Simulation summary

1. gas-phase reaction RuO4 + Si(OOH)(OSiH3)3 → RuO3(OOSi(OSiH3)3)(OH), second reactant: a molecular model of a hydroperoxide; surface modeled: silica: transition-state theory with Eckart tunneling on ωB97M-V//ωB97X-D3(BJ) (remark: not checked against measurements) log10 of the rate constant in cm³ molecule⁻¹ s⁻¹ (100 °C, high-pressure limit) -29.8, log10 of the rate constant in cm³ molecule⁻¹ s⁻¹ (200 °C, high-pressure limit) -26.8, log10 of the rate constant in cm³ molecule⁻¹ s⁻¹ (300 °C, high-pressure limit) -24.9, log10 of the rate constant in cm³ molecule⁻¹ s⁻¹ (400 °C, high-pressure limit) -23.5
2. gas-phase reaction SiBr₄ + N₂H₄ → SiBr₃NHNH₂ + HBr: transition-state theory with Eckart tunneling on ωB97M-V//ωB97X-D3(BJ) (remark: this method missed its lab check on rates) log10 of the rate constant in cm³ molecule⁻¹ s⁻¹ (100 °C, high-pressure limit) -19.5, log10 of the rate constant in cm³ molecule⁻¹ s⁻¹ (200 °C, high-pressure limit) -18.4, log10 of the rate constant in cm³ molecule⁻¹ s⁻¹ (300 °C, high-pressure limit) -17.7, log10 of the rate constant in cm³ molecule⁻¹ s⁻¹ (400 °C, high-pressure limit) -17.2
3. the gas-phase silylation SnCl4 + SiHCl3 → Sn(SiCl3)Cl3 + HCl: transition-state theory with Eckart tunneling on PBE0-D3(BJ)//ωB97X-D3(BJ) (remark: not checked against measurements) log10 of the rate constant in cm³ molecule⁻¹ s⁻¹ (100 °C, high-pressure limit) -41.2, log10 of the rate constant in cm³ molecule⁻¹ s⁻¹ (200 °C, high-pressure limit) -35.6, log10 of the rate constant in cm³ molecule⁻¹ s⁻¹ (300 °C, high-pressure limit) -31.9, log10 of the rate constant in cm³ molecule⁻¹ s⁻¹ (400 °C, high-pressure limit) -29.3
4. SiBr₄ + Zn(C₂H₅)₂ → SiBr₃CH₂CH₃ + Zn(C₂H₅)Br (gas-phase ligand exchange): transition-state theory with Eckart tunneling on PBE0-D3(BJ)//ωB97X-D3(BJ) (remark: not checked against measurements) log10 of the rate constant in cm³ molecule⁻¹ s⁻¹ (100 °C, high-pressure limit) -26.3, log10 of the rate constant in cm³ molecule⁻¹ s⁻¹ (200 °C, high-pressure limit) -24.0, log10 of the rate constant in cm³ molecule⁻¹ s⁻¹ (300 °C, high-pressure limit) -22.5, log10 of the rate constant in cm³ molecule⁻¹ s⁻¹ (400 °C, high-pressure limit) -21.4
5. gas-phase reaction HfCpCl3 + SiH(OSiH3)3 → HfHCpCl2 + SiCl(OSiH3)3, second reactant: a molecular model of a hydride; surface modeled: silica: transition-state theory with Eckart tunneling on r2SCAN-D4//ωB97X-D3(BJ) (remark: not checked against measurements; another of the model's groups binds in the highest saddle, which may lie too low) log10 of the rate constant in cm³ molecule⁻¹ s⁻¹ (100 °C, high-pressure limit) -28.5, log10 of the rate constant in cm³ molecule⁻¹ s⁻¹ (200 °C, high-pressure limit) -26.3, log10 of the rate constant in cm³ molecule⁻¹ s⁻¹ (300 °C, high-pressure limit) -24.7, log10 of the rate constant in cm³ molecule⁻¹ s⁻¹ (400 °C, high-pressure limit) -23.6
6. gas-phase oxidative addition Ru(chd)(CO)2 + H2O → RuH(chd)(OH)(CO)2, chd: 1,3-cyclohexadiene: transition-state theory with Eckart tunneling on PW6B95-D3(BJ)//ωB97X-D3(BJ) (remark: the same calculation in ωB97M-V missed its lab check on rates; part of the path wasn't followed, so the barrier may be higher; may be far slower at low pressure) log10 of the rate constant in cm³ molecule⁻¹ s⁻¹ (100 °C, high-pressure limit) -29.2, log10 of the rate constant in cm³ molecule⁻¹ s⁻¹ (200 °C, high-pressure limit) -25.9, log10 of the rate constant in cm³ molecule⁻¹ s⁻¹ (300 °C, high-pressure limit) -23.7, log10 of the rate constant in cm³ molecule⁻¹ s⁻¹ (400 °C, high-pressure limit) -22.2
7. the gas-phase ligand exchange NbF5 + SiH2Cl2 → NbHF4 + SiHCl2F: transition-state theory with Eckart tunneling on ωB97M-V//ωB97X-D3(BJ) (remark: not checked against measurements) log10 of the rate constant in cm³ molecule⁻¹ s⁻¹ (100 °C, high-pressure limit) -23.9, log10 of the rate constant in cm³ molecule⁻¹ s⁻¹ (200 °C, high-pressure limit) -22.0, log10 of the rate constant in cm³ molecule⁻¹ s⁻¹ (300 °C, high-pressure limit) -20.8, log10 of the rate constant in cm³ molecule⁻¹ s⁻¹ (400 °C, high-pressure limit) -19.8
8. the gas-phase protolysis Zn(C2H5)2 + HN(CH3)2 → Zn(N(CH3)2)(C2H5) + C2H6: transition-state theory with Eckart tunneling on PW6B95-D3(BJ)//ωB97X-D3(BJ) (remark: the same calculation in ωB97M-V missed its lab check on rates) log10 of the rate constant in cm³ molecule⁻¹ s⁻¹ (100 °C, high-pressure limit) -27.2, log10 of the rate constant in cm³ molecule⁻¹ s⁻¹ (200 °C, high-pressure limit) -24.8, log10 of the rate constant in cm³ molecule⁻¹ s⁻¹ (300 °C, high-pressure limit) -23.1, log10 of the rate constant in cm³ molecule⁻¹ s⁻¹ (400 °C, high-pressure limit) -21.8
9. bimolecular gas-phase insertion step SiF₂ + SiH₂Cl₂ → SiHCl₂SiHF₂: transition-state theory with Eckart tunneling on ωB97M-V//ωB97X-D3(BJ) (remark: this method missed its lab check on rates; may be far slower at low pressure) log10 of the rate constant in cm³ molecule⁻¹ s⁻¹ (100 °C, high-pressure limit) -31.5, log10 of the rate constant in cm³ molecule⁻¹ s⁻¹ (200 °C, high-pressure limit) -27.9, log10 of the rate constant in cm³ molecule⁻¹ s⁻¹ (300 °C, high-pressure limit) -25.5, log10 of the rate constant in cm³ molecule⁻¹ s⁻¹ (400 °C, high-pressure limit) -23.7
10. gas-phase ligand exchange between Ni(acac)2 and AlH₃ to give NiH(acac) and AlH₂(acac), acac: acetylacetonate: transition-state theory with Eckart tunneling on ωB97M-V//ωB97X-D3(BJ) (remark: not checked against measurements; in ωB97M-V at 300 °C it's limited by collisions, so only an upper bound; a ground state's spin is unsure; overstated, as the saddle lies below the reactants) log10 of the rate constant in cm³ molecule⁻¹ s⁻¹ (100 °C, high-pressure limit) -9.4, log10 of the rate constant in cm³ molecule⁻¹ s⁻¹ (200 °C, high-pressure limit) -9.3, log10 of the rate constant in cm³ molecule⁻¹ s⁻¹ (300 °C, high-pressure limit) -9.3, log10 of the rate constant in cm³ molecule⁻¹ s⁻¹ (400 °C, high-pressure limit) -9.2
11. the gas-phase ligand exchange WF6 + BCl3 → WClF5 + BCl2F: transition-state theory with Eckart tunneling on ωB97M-V//ωB97X-D3(BJ) (remark: not checked against measurements) log10 of the rate constant in cm³ molecule⁻¹ s⁻¹ (100 °C, high-pressure limit) -24.7, log10 of the rate constant in cm³ molecule⁻¹ s⁻¹ (200 °C, high-pressure limit) -22.4, log10 of the rate constant in cm³ molecule⁻¹ s⁻¹ (300 °C, high-pressure limit) -20.9, log10 of the rate constant in cm³ molecule⁻¹ s⁻¹ (400 °C, high-pressure limit) -19.8
12. gas-phase reaction MoO₂F₂ + HCl → MoO₂ClF + HF: transition-state theory with Eckart tunneling on CCSD(T)//ωB97X-D3(BJ) (remark: the same calculation in ωB97M-V missed its lab check on rates; its basis overbinds saddles with such heavy atoms, so the barrier is probably too low) log10 of the rate constant in cm³ molecule⁻¹ s⁻¹ (100 °C, high-pressure limit) -18.2, log10 of the rate constant in cm³ molecule⁻¹ s⁻¹ (200 °C, high-pressure limit) -17.1, log10 of the rate constant in cm³ molecule⁻¹ s⁻¹ (300 °C, high-pressure limit) -16.4, log10 of the rate constant in cm³ molecule⁻¹ s⁻¹ (400 °C, high-pressure limit) -15.9
13. homogeneous gas reaction RuOF₄ + H₂ → RuH(OH)F₄ (addition route): transition-state theory with Eckart tunneling on ωB97M-V//ωB97X-D3(BJ) (remark: not checked against measurements; spin-contaminated; needs a change of spin, so may be far slower; may be far slower at low pressure; a path in another spin may be far faster) log10 of the rate constant in cm³ molecule⁻¹ s⁻¹ (100 °C, singlet path, high-pressure limit) -40.7, log10 of the rate constant in cm³ molecule⁻¹ s⁻¹ (200 °C, singlet path, high-pressure limit) -34.9, log10 of the rate constant in cm³ molecule⁻¹ s⁻¹ (300 °C, singlet path, high-pressure limit) -31.0, log10 of the rate constant in cm³ molecule⁻¹ s⁻¹ (400 °C, singlet path, high-pressure limit) -28.1
14. the gas-phase ligand exchange SiH3N(CH3)2 + Al(C2H5)3 → SiH2(CH2CH3)(N(CH3)2) + AlH(C2H5)2: transition-state theory with Eckart tunneling on PBE0-D3(BJ)//ωB97X-D3(BJ) (remark: not checked against measurements) log10 of the rate constant in cm³ molecule⁻¹ s⁻¹ (100 °C, high-pressure limit) -21.5, log10 of the rate constant in cm³ molecule⁻¹ s⁻¹ (200 °C, high-pressure limit) -20.5, log10 of the rate constant in cm³ molecule⁻¹ s⁻¹ (300 °C, high-pressure limit) -19.8, log10 of the rate constant in cm³ molecule⁻¹ s⁻¹ (400 °C, high-pressure limit) -19.3
15. PtF₆ + AlCl₃ → PtClF₅ + AlCl₂F (gas-phase ligand exchange): transition-state theory with Eckart tunneling on PBE0-D3(BJ)//ωB97X-D3(BJ) (remark: not checked against measurements; in ωB97M-V at 300 °C it's limited by collisions, so only an upper bound; overstated, as the saddle lies below the reactants; the pair may be trapped as a complex; strong spin-orbit coupling is left out) log10 of the rate constant in cm³ molecule⁻¹ s⁻¹ (100 °C, high-pressure limit) -9.6, log10 of the rate constant in cm³ molecule⁻¹ s⁻¹ (200 °C, high-pressure limit) -9.6, log10 of the rate constant in cm³ molecule⁻¹ s⁻¹ (300 °C, high-pressure limit) -9.5, log10 of the rate constant in cm³ molecule⁻¹ s⁻¹ (400 °C, high-pressure limit) -9.5
16. gas-phase metathesis of SiH₃N(CH₃)₂ with Zn(C₂H₅)₂ yielding SiH₂(CH₂CH₃)(N(CH₃)₂) and ZnH(C₂H₅): transition-state theory with Eckart tunneling on PW6B95-D3(BJ)//ωB97X-D3(BJ) (remark: not checked against measurements) log10 of the rate constant in cm³ molecule⁻¹ s⁻¹ (100 °C, high-pressure limit) -27.9, log10 of the rate constant in cm³ molecule⁻¹ s⁻¹ (200 °C, high-pressure limit) -25.5, log10 of the rate constant in cm³ molecule⁻¹ s⁻¹ (300 °C, high-pressure limit) -23.9, log10 of the rate constant in cm³ molecule⁻¹ s⁻¹ (400 °C, high-pressure limit) -22.8
17. Ga(CH₃)₃ + SiH₂Cl₂ → Ga(CH₃)₂Cl + SiH₂ClCH₃ (gas-phase ligand exchange): transition-state theory with Eckart tunneling on CCSD(T)//ωB97X-D3(BJ) (remark: not checked against measurements; its basis overbinds saddles with such heavy atoms, so the barrier is probably too low) log10 of the rate constant in cm³ molecule⁻¹ s⁻¹ (100 °C, high-pressure limit) -29.7, log10 of the rate constant in cm³ molecule⁻¹ s⁻¹ (200 °C, high-pressure limit) -26.6, log10 of the rate constant in cm³ molecule⁻¹ s⁻¹ (300 °C, high-pressure limit) -24.5, log10 of the rate constant in cm³ molecule⁻¹ s⁻¹ (400 °C, high-pressure limit) -23.0
18. TiBr₄ + (CH₃)₃CNH₂ → Ti((CH₃)₃CNH)Br₃ + HBr (protonolysis, gas phase): transition-state theory with Eckart tunneling on r2SCAN-D4//ωB97X-D3(BJ) (remark: the same calculation in ωB97M-V missed its lab check on rates) log10 of the rate constant in cm³ molecule⁻¹ s⁻¹ (100 °C, high-pressure limit) -20.6, log10 of the rate constant in cm³ molecule⁻¹ s⁻¹ (200 °C, high-pressure limit) -19.4, log10 of the rate constant in cm³ molecule⁻¹ s⁻¹ (300 °C, high-pressure limit) -18.6, log10 of the rate constant in cm³ molecule⁻¹ s⁻¹ (400 °C, high-pressure limit) -18.0
19. gas-phase oxidative-addition pathway from IrH(CO)₃ + H₂ to IrH₃(CO)₃: transition-state theory with Eckart tunneling on r2SCAN-D4//ωB97X-D3(BJ) (remark: the same calculation in ωB97M-V missed its lab check on rates; may be far slower at low pressure) log10 of the rate constant in cm³ molecule⁻¹ s⁻¹ (100 °C, high-pressure limit) -10.4, log10 of the rate constant in cm³ molecule⁻¹ s⁻¹ (200 °C, high-pressure limit) -10.4, log10 of the rate constant in cm³ molecule⁻¹ s⁻¹ (300 °C, high-pressure limit) -10.3, log10 of the rate constant in cm³ molecule⁻¹ s⁻¹ (400 °C, high-pressure limit) -10.3
20. gas-phase reaction MoOF4 + SiF(OH)(OSiH3)2 → MoO(OSiF(OSiH3)2)F3 + HF, second reactant: a molecular model of a silanol beside a fluoride; surface modeled: silica: transition-state theory with Eckart tunneling on ωB97M-V//ωB97X-D3(BJ) (ωB97X-V for some structures) (remark: not checked against measurements) log10 of the rate constant in cm³ molecule⁻¹ s⁻¹ (100 °C, high-pressure limit) -18.3, log10 of the rate constant in cm³ molecule⁻¹ s⁻¹ (200 °C, high-pressure limit) -17.9, log10 of the rate constant in cm³ molecule⁻¹ s⁻¹ (300 °C, high-pressure limit) -17.6, log10 of the rate constant in cm³ molecule⁻¹ s⁻¹ (400 °C, high-pressure limit) -17.4
21. Cu + SiCl₄ product channel of the gas-phase CuCl + SiCl₃ reaction: transition-state theory with Eckart tunneling on ωB97M-V//ωB97X-D3(BJ) (remark: not checked against measurements; in ωB97M-V at 300 °C it's limited by collisions, so only an upper bound; overstated, as the saddle lies below the reactants) log10 of the rate constant in cm³ molecule⁻¹ s⁻¹ (100 °C, high-pressure limit) -9.5, log10 of the rate constant in cm³ molecule⁻¹ s⁻¹ (200 °C, high-pressure limit) -9.5, log10 of the rate constant in cm³ molecule⁻¹ s⁻¹ (300 °C, high-pressure limit) -9.5, log10 of the rate constant in cm³ molecule⁻¹ s⁻¹ (400 °C, high-pressure limit) -9.7
22. gas-phase protolysis Rh(C2H4)2Cp + CH3OH → Rh(C2H4)2(CH3O) + CpH: transition-state theory with Eckart tunneling on PW6B95-D3(BJ)//ωB97X-D3(BJ) (remark: the same calculation in ωB97M-V missed its lab check on rates) log10 of the rate constant in cm³ molecule⁻¹ s⁻¹ (100 °C, high-pressure limit) -33.7, log10 of the rate constant in cm³ molecule⁻¹ s⁻¹ (200 °C, high-pressure limit) -29.8, log10 of the rate constant in cm³ molecule⁻¹ s⁻¹ (300 °C, high-pressure limit) -27.2, log10 of the rate constant in cm³ molecule⁻¹ s⁻¹ (400 °C, high-pressure limit) -25.4
23. homogeneous gas reaction WOCl₄ + HCl → W(OH)Cl₅ (addition route): transition-state theory with Eckart tunneling on CCSD(T)//ωB97X-D3(BJ) (remark: not checked against measurements; may be far slower at low pressure; its basis overbinds saddles with such heavy atoms, so the barrier is probably too low) log10 of the rate constant in cm³ molecule⁻¹ s⁻¹ (100 °C, high-pressure limit) -26.7, log10 of the rate constant in cm³ molecule⁻¹ s⁻¹ (200 °C, high-pressure limit) -23.9, log10 of the rate constant in cm³ molecule⁻¹ s⁻¹ (300 °C, high-pressure limit) -22.0, log10 of the rate constant in cm³ molecule⁻¹ s⁻¹ (400 °C, high-pressure limit) -20.7
24. the gas-phase addition OsO4 + NH3 → OsO2(NH2O)(OH): transition-state theory with Eckart tunneling on r2SCAN-D4//ωB97X-D3(BJ) (remark: not checked against measurements; may be far slower at low pressure) log10 of the rate constant in cm³ molecule⁻¹ s⁻¹ (100 °C, high-pressure limit) -34.1, log10 of the rate constant in cm³ molecule⁻¹ s⁻¹ (200 °C, high-pressure limit) -29.6, log10 of the rate constant in cm³ molecule⁻¹ s⁻¹ (300 °C, high-pressure limit) -26.6, log10 of the rate constant in cm³ molecule⁻¹ s⁻¹ (400 °C, high-pressure limit) -24.5
25. homogeneous gas reaction MoO₂Cl₂ + SiH₄ → MoH(O)(SiH₃O)Cl₂ (addition route): transition-state theory with Eckart tunneling on PW6B95-D3(BJ)//ωB97X-D3(BJ) (remark: not checked against measurements; may be far slower at low pressure) log10 of the rate constant in cm³ molecule⁻¹ s⁻¹ (100 °C, high-pressure limit) -24.8, log10 of the rate constant in cm³ molecule⁻¹ s⁻¹ (200 °C, high-pressure limit) -22.4, log10 of the rate constant in cm³ molecule⁻¹ s⁻¹ (300 °C, high-pressure limit) -20.7, log10 of the rate constant in cm³ molecule⁻¹ s⁻¹ (400 °C, high-pressure limit) -19.6
26. gas-phase oxygen transfer Ru(dmbd)(CO)2 + N2O → RuO(dmbd)(CO)2 + N2, dmbd: 2,3-dimethylbutadiene: transition-state theory with Eckart tunneling on ωB97M-V//ωB97X-D3(BJ) (remark: this method missed its lab check on rates; spin-contaminated; part of the path wasn't followed, so the barrier may be higher) log10 of the rate constant in cm³ molecule⁻¹ s⁻¹ (100 °C, high-pressure limit) -27.0, log10 of the rate constant in cm³ molecule⁻¹ s⁻¹ (200 °C, high-pressure limit) -24.2, log10 of the rate constant in cm³ molecule⁻¹ s⁻¹ (300 °C, high-pressure limit) -22.4, log10 of the rate constant in cm³ molecule⁻¹ s⁻¹ (400 °C, high-pressure limit) -21.0
27. the gas-phase silylation Al(CH3CH(CH3)O)(CH3)2 + SiH4 → Al(SiH3)(CH3)2 + CH3CH(CH3)OH: transition-state theory with Eckart tunneling on ωB97M-V//ωB97X-D3(BJ) (remark: not checked against measurements) log10 of the rate constant in cm³ molecule⁻¹ s⁻¹ (100 °C, high-pressure limit) -31.7, log10 of the rate constant in cm³ molecule⁻¹ s⁻¹ (200 °C, high-pressure limit) -27.8, log10 of the rate constant in cm³ molecule⁻¹ s⁻¹ (300 °C, high-pressure limit) -25.2, log10 of the rate constant in cm³ molecule⁻¹ s⁻¹ (400 °C, high-pressure limit) -23.4
28. gas-phase silylation MoO2(acac)2 + Si2H6 → MoO2(SiH3)(acac) + SiH3OC(CH3)(CHC(CH3)(O)), acac: acetylacetonate: transition-state theory with Eckart tunneling on PBE0-D3(BJ)//ωB97X-D3(BJ) (remark: not checked against measurements; part of the path wasn't followed, so the barrier may be higher) log10 of the rate constant in cm³ molecule⁻¹ s⁻¹ (100 °C, high-pressure limit) -39.3, log10 of the rate constant in cm³ molecule⁻¹ s⁻¹ (200 °C, high-pressure limit) -34.3, log10 of the rate constant in cm³ molecule⁻¹ s⁻¹ (300 °C, high-pressure limit) -31.0, log10 of the rate constant in cm³ molecule⁻¹ s⁻¹ (400 °C, high-pressure limit) -28.7
29. gas-phase oxidative-addition pathway from Ru(CO)₄ + SiH₂Cl₂ to Ru(SiH₂Cl)Cl(CO)₄: transition-state theory with Eckart tunneling on PW6B95-D3(BJ)//ωB97X-D3(BJ) (remark: the same calculation in ωB97M-V missed its lab check on rates; overstated, as the saddle lies below the reactants; may be far slower at low pressure) log10 of the rate constant in cm³ molecule⁻¹ s⁻¹ (100 °C, high-pressure limit) -16.2, log10 of the rate constant in cm³ molecule⁻¹ s⁻¹ (200 °C, high-pressure limit) -16.0, log10 of the rate constant in cm³ molecule⁻¹ s⁻¹ (300 °C, high-pressure limit) -15.9, log10 of the rate constant in cm³ molecule⁻¹ s⁻¹ (400 °C, high-pressure limit) -15.7
30. gas-phase oxidative-addition pathway from Ir(CH₂CHCH₂)(CO)₂ + HCl to IrH(CH₂CHCH₂)Cl(CO)₂: transition-state theory with Eckart tunneling on r2SCAN-D4//ωB97X-D3(BJ) (remark: the same calculation in ωB97M-V missed its lab check on rates; may be far slower at low pressure) log10 of the rate constant in cm³ molecule⁻¹ s⁻¹ (100 °C, high-pressure limit) -16.4, log10 of the rate constant in cm³ molecule⁻¹ s⁻¹ (200 °C, high-pressure limit) -15.8, log10 of the rate constant in cm³ molecule⁻¹ s⁻¹ (300 °C, high-pressure limit) -15.3, log10 of the rate constant in cm³ molecule⁻¹ s⁻¹ (400 °C, high-pressure limit) -14.9
31. gas-phase reaction NbF₅ + HI → NbF₄I + HF: transition-state theory with Eckart tunneling on PBE0-D3(BJ)//ωB97X-D3(BJ) (remark: the same calculation in ωB97M-V missed its lab check on rates) log10 of the rate constant in cm³ molecule⁻¹ s⁻¹ (100 °C, high-pressure limit) -18.6, log10 of the rate constant in cm³ molecule⁻¹ s⁻¹ (200 °C, high-pressure limit) -17.4, log10 of the rate constant in cm³ molecule⁻¹ s⁻¹ (300 °C, high-pressure limit) -16.6, log10 of the rate constant in cm³ molecule⁻¹ s⁻¹ (400 °C, high-pressure limit) -16.0
32. gas-phase reaction TiI₄ + CH₃OH → Ti(CH₃O)I₃ + HI: transition-state theory with Eckart tunneling on ωB97M-V//ωB97X-D3(BJ) (remark: this method missed its lab check on rates) log10 of the rate constant in cm³ molecule⁻¹ s⁻¹ (100 °C, high-pressure limit) -16.2, log10 of the rate constant in cm³ molecule⁻¹ s⁻¹ (200 °C, high-pressure limit) -15.5, log10 of the rate constant in cm³ molecule⁻¹ s⁻¹ (300 °C, high-pressure limit) -15.0, log10 of the rate constant in cm³ molecule⁻¹ s⁻¹ (400 °C, high-pressure limit) -14.6